1. InAl₅As₃P₃ in P3m1: HISS calculated bandgap energy 1.53 eV
2. InGa₆As₅Sb₂ in Imm2: PET-OMAD-S (machine-learned potential) volume per atom 25.1 A^3/atom
3. CsKAg₂ZrS₄ in P2, (010) in-plane biaxial strain of +2.4%, no out-of-plane cell relaxation: LDA calculated bandgap energy 1.55 eV
4. KAgPbF₆ in P312: r2SCAN+SOC volume per atom 18.8 A^3/atom
5. Ta₂Pb in I4/mmm, -3.6% equibiaxial strain in (110): MACE-MPA-0 (machine-learned potential) volume per atom 18.7 A^3/atom
6. WCrSi2C4 in P3m1: PBEsol (remark: without LO-TO splitting) ω_max(Γ) 790 cm-1
7. Mg₄CuZn in I422: r²SCAN ΔHf -0.09 eV/atom
8. Rb₂TlInBr₄ in P2/m: LDA calculated lowest direct bandgap 2.564 eV
9. Mg₂NiPd₃Al₂ in I4mm: PET-OMat-S (machine-learned potential) ΔHf -0.72 eV/atom
10. Hf₂SnSe₄Te₂ in C2/m: optPBE-vdW (remark: doubtful: the cell and its end members may not have kept one structure) alloy formation enthalpy from the C2/m parent compounds Hf₃Se₄Te₂ and Sn₃Se₄Te₂ 50.85 meV/atom
11. AgCu₂SbS₄ in I-42m: r²SCAN Voigt–Reuss–Hill shear modulus 21.79 GPa, Young's modulus (Voigt–Reuss–Hill average) 59.20 GPa, elastic stiffness c11 87.99 GPa, elastic stiffness c12 61.55 GPa, elastic stiffness c13 60.24 GPa, elastic stiffness c33 87.01 GPa
12. HgBiAs in R3m: PET-OMat-S (machine-learned potential) (remark: doubtful: it relaxed to a cell whose proportions differ from the given one's by over 8%) volume per atom 32.2 A^3/atom
13. Sc₂HfSe₄ in Cmmm: SevenNet-0 (machine-learned potential) (remark: without LO-TO splitting) ω_max(Γ) 217 cm-1
14. Cu2Pt in Fd-3m: r²SCAN density 14.15 g cm⁻³, average nearest-neighbor distance ⟨dNN⟩ 2.510 Å, lattice parameter a 6.712 Å, average Pt-site bond length (16 nearest neighbors) 2.814 Å
15. MgPtCuPb in F-43m: r²SCAN lowest zone-centre optic mode frequency (negative when imaginary) 62.80 cm-1
16. K₂AgOI in P4/mmm, with the lattice vectors of K₂NaOI: HSE12s calculated bandgap energy 2.15 eV
17. ordered Mg₀.₅Cd₀.₅O in R3m, +1.2% equibiaxial strain in (0001): r²SCAN (remark: without LO-TO splitting) ω_max(Γ) 567 cm-1
18. ordered Zn₀.₅Cd₀.₅S in P4/mmm: PBEsol N(E) within ~0.4 eV of EF 0.216 states/eV per atom, maximum zone-centre phonon frequency ω_max of the modelled cell 291.8 cm-1
19. Sc3ZnIn2 in P4/mmm: r²SCAN volume per atom 21.0 A^3/atom
20. Ag₄Al in Immm, with the lattice vectors of Mg₄Al: SevenNet-l3i5 (machine-learned potential) (remark: without LO-TO splitting) ω_max(Γ) 92 cm-1
21. CsBC in P-6m2: PBEsol (remark: doubtful) Voigt–Reuss–Hill shear modulus 80.54 GPa, elastic stiffness c12 102.7 GPa, VRH Poisson's ratio 0.211, longitudinal wave speed cL in a polycrystal 6.099 km s⁻¹, polycrystalline transverse sound velocity 3.692 km s⁻¹, elastic Debye temperature θD 497.2 K
22. GeSi2C3 in Cm, +2% biaxial strain in the (001) plane: PBEsol distance from Si to its farthest first-shell neighbor 1.959 Å, εzz (z normal to the (001) plane) -0.896 %
23. ZrRh₂Ag in P4/mmm: r²SCAN N(E) within ~0.2 eV of EF 0.857 states/eV per atom, mean Fermi velocity ⟨vF⟩ 3.105 10⁵ m/s
24. HgZn4Te5 in I-4m2, at 6 GPa: SCAN calculated bandgap energy 1.19 eV
25. Sc2ZrTiAg8 in I4/mmm: rVV10 net magnetic moment μ 0.08 μ_B/atom
26. La₂AsO₂ in I4/mmm: r2SCAN+SOC calculated bandgap energy 0.00 eV
27. ordered Mg₀.₂₅Zn₀.₂₅Cd₀.₅S₀.₂₅Te₀.₇₅ in Pm: r²SCAN ΔHf -0.74 eV/atom
28. Ba₄BiTe₂Br in I4/mmm, with the lattice vectors of Sr₄BiTe₂Br: HSE06 average nearest-neighbor distance ⟨dNN⟩ 3.333 Å, average Ba-site bond length (6 nearest neighbors) 3.348 Å
29. ordered Cd₀.₅Zn₀.₅Ga₂O₄ in R3m, with the lattice vectors of CdZnIn₄O₈: HSE06 calculated lowest direct bandgap 1.867 eV
30. CuCNSe in R3m, with the lattice vectors of CuCNS: r²SCAN average nearest-neighbor distance ⟨dNN⟩ 1.485 Å, average distance from the Se site to the atoms in its nearest-neighbour shell 1.790 Å
31. Ga₂BN₂P in Imm2: r²SCAN volume per atom 11.6 A^3/atom
32. ordered Mg₀.₂Cd₀.₈S₀.₆Te₀.₄ in I-4m2: PBEsol (remark: doubtful) direction-averaged hole mass mh (harmonic mean) 0.289 m_0